First-principles data

Within r2SCAN, a zinc-on-nickel substitution (site 1 of 3) in MgNi2O4 (C2/m) (sublattice concentration 1/8) is found to have an electron spin polarization in an energy window around E_F of 93.37 %, a total spin moment m_s of the cell of 6 Bohr magnetons and a maximum site-projected spin moment of 0.886 Bohr magnetons.
a Fe2S2Tl(100) slab (I4/mmm) (5.4 Å thin film) was studied in PBEsol (remark: doubtful), where its D(E) averaged from about 0.2 eV below to about 0.2 eV above E_F equals 0.650 states/eV per atom, its electron spin polarization in an energy window around E_F equals -44.54 % and its maximum site-projected spin moment equals 1.635 Bohr magnetons.